At the HSE06 level, CaAgZnSi2 (I-4m2) shows a formation enthalpy of -0.30 eV atom⁻¹.
According to MACE-MPA-0 (machine-learned potential), YScPtPd (#216) has a VRH shear modulus G of 21.87 GPa, an E_VRH of 61.31 GPa, a C11 of 146.0 GPa, a C12 of 83.29 GPa, a C44 of 17.13 GPa and an isotropic Poisson ratio (VRH) of 0.402.